Calculated properties

LaInO (space group No. 129), neutral interstitial H atom (H<sub>i</sub>), 24-atom cell, from the pure elements | AM05 (remark: doubtful: it includes the strain energy of another functional's geometry) | E<sub>form</sub> -0.04 eV
Cd<sub>2</sub>Zn<sub>4</sub>S<sub>5</sub>Se (space group No. 8), neutral Zn vacancy (V<sub>Zn</sub>) (site 4 of 4), 36-atom cell, from the pure elements | PBEsol | E<sub>form</sub> 3.40 eV